Computed values

[MACE-MPA-0 (machine-learned potential)] PtNi2 (space group Immm): volume = 12.7 Å³/atom
[HSEsol] ordered W0.75Mo0.25O3 (space group Pmm2): calculated direct band gap = 1.406 eV
[DFT-PBEsol] CuGaSn2O6 (space group Pmm2): average DOS within approximately ±0.2 eV of the Fermi level = 0.158 states/eV per atom, electron spin polarization in an energy window around EF = -58.98 %, maximum local spin moment = 0.145 μB
[MACE-MPA-0 (machine-learned potential)] ordered Ge1.5Si1.5N4 (space group R3), -1.2% equibiaxial strain in (10-10): volume = 10.6 Å³/atom
[DFT (LDA)] SnSi11 (space group R3): incompressibility = 90 GPa
[DFT-r2SCAN] In6P5As (space group C222): cell length a = 5.939 Å, unit-cell parameter b = 17.81 Å, lattice constant c = 5.939 Å, crystal density = 4.857 g/cm3, average nearest-neighbor distance ⟨dNN⟩ = 2.564 Å, shortest In–neighbor distance in the first coordination shell = 2.558 Å
[HSE06@PBE] ZrSi7C8 (space group P3m1): calculated Eg = 1.74 eV
[DFT-PBEsol] ordered Cd0.2Zn0.8S0.2Se0.8 (space group Imm2): cell length a = 3.991 Å, unit-cell parameter b = 4.009 Å, lattice constant c = 28.46 Å, crystal density = 5.265 g/cm3, average nearest-neighbor distance ⟨dNN⟩ = 2.429 Å
[DFT-PBE] Sc8InGaAl2N12 (space group P-1), -4.5% equibiaxial strain in (001): cell length a = 6.033 Å, unit-cell parameter b = 6.034 Å, lattice constant c = 8.331 Å, crystal density = 5.191 g/cm3, average nearest-neighbor distance ⟨dNN⟩ = 2.135 Å, shortest Ga–neighbor distance in the first coordination shell = 2.112 Å
[DFT-PBE] Ti4N4SO (space group Cm), shear strain of +1.5% between the [100] and [010] directions: average nearest-neighbor distance ⟨dNN⟩ = 1.921 Å, shortest N–neighbor distance in the first coordination shell = 1.904 Å, distance from nitrogen to the furthest atom in its first coordination sphere = 1.938 Å
[WC] MnS (space group P63/mmc), -2.4% uniaxial strain along [11-20]: magnetic moment per atom = 0.00 Bohr magnetons per atom
[DFT-PBE] Sr2CaTi2O7 (space group I4mm), uniaxial strain ε = +0.75% along [001]: orientationally averaged effective hole mass (harmonic average) = 1.364 m_e, ΔE vs. the undeformed cell = 0.406 meV/atom, σ (uniaxial, tension positive) = 1.519 GPa